Computed values

a 3-atom Cu cluster on Ir(111), lowest form found, unreacted with the surface / RPBE (remark: the same calculation in r2SCAN+rVV10 missed its lab check) / energy per atom to break the cluster up completely into isolated adatoms on the surface: 0.14 eV / detachment energy of one atom to an isolated adatom: 0.31 eV / formation energy per atom with respect to bulk metal: 0.15 eV / energy released per atom on forming the adsorbed cluster from free gas-phase atoms (positive if exothermic): 2.88 eV
free-standing brookite TiO2(010) slab with 5 cation layers, indices in the a, b, c = 9.2, 5.4, 5.1 Å setting, adsorbate-free / r²SCAN+rVV10 (remark: not checked against measurements) / γ_surf (mean of both faces): 1.28 J/m^2 / magnitude of the vacuum potential step across the slab: 0.00 eV